monoclinic HfO₂(010) film contacted on both sides by W(110), W atom (bonded to 1 O at 2.17 Å and 10 W at 2.71 to 3.22 Å; bonded to the added O; 2.2 Å into the electrode from the electrode's outer plane) at interstitial O (2.5 Å into the electrode from the electrode's outer plane) in a stack by r2SCAN ΔSCF (remark: atoms' shifts narrowly missed their lab check; one small model of the interface) -> core-level W 4f7/2 binding energy (from the Fermi level, calibrated to one measured line) 31.40 eV, core-level W 4f binding-energy shift (relative to the mean line inside the electrode without the defect) 0.37 eV
amorphous In-Zn oxide (In:Zn = 1:1), Zn atom (bonded to 3 O; 3.78 Å from the defect) at an O vacancy (charge 0; the missing O was bonded to 1 In and 2 Zn; nearest metals Zn at 1.7 Å, In at 1.8 Å, Zn at 2.3 Å, Zn at 3.4 Å and Zn at 3.5 Å) by r2SCAN meta-GGA (remark: not checked against measurements; a learned potential made the glass; the structure isn't a minimum in HSE06; with the core hole its sign may differ) -> initial-state Zn 1s binding-energy shift (relative to its element's mean in the defect-free film) 0.54 eV, initial-state Zn 1s binding-energy shift (relative to the same atom without the defect) -0.06 eV
α-AlF3(01-12) at its fivefold site, ligand transfer F* + SiBr4 → Br* + SiFBr3, which hands Br to a top Al atom (originally bonded to 5 F), 1.92 nm² cell by HSE06-D3(BJ)//r2SCAN+rVV10 (remark: not checked against measurements) -> adsorption energy before reaction (negative if bound) -0.66 eV, reaction energy (from the separated reactants to the adsorbed products, before desorption) -0.43 eV
α-cristobalite SiO2(101) with 4.9 single silanols per nm², reaction O-Ta(NMe2)4* → O-Ta(NMe2)2(NMeCH2)* + HNMe2 (hydrogen transfer between ligands; following O-H* + Ta(NMe2)5 → O-Ta(NMe2)4* + HNMe2; the grafted Ta is bonded to one O of the surface), 1.63 nm² cell by transition-state theory on rev-vdW-DF2//r2SCAN+rVV10 (remark: not checked against measurements; a lower path may exist) -> log10 of the rate constant of crossing the barrier in s⁻¹ (100 °C) -5.8, log10 of the rate constant of crossing the barrier in s⁻¹ (200 °C) -1.8, log10 of the rate constant of crossing the barrier in s⁻¹ (300 °C) 0.7, log10 of the rate constant of crossing the barrier in s⁻¹ (400 °C) 2.6